DFT results

* trigonal In3Ga3P5As (P3m1), +2% strain along [1-100], no Poisson relaxation: HSE06@PBE calculated band gap 1.2 eV
* LiMgFeO3 (Imm2), +0.75% uniaxial strain along [001]: PBEsol+DMFT largest lasting moment of a d shell in the paramagnet 4.703 μB, largest instantaneous moment of a d shell 4.729 μB